ZrBr [P-6m2] by r²SCAN+rVV10 => ΔHf -1.1 eV atom⁻¹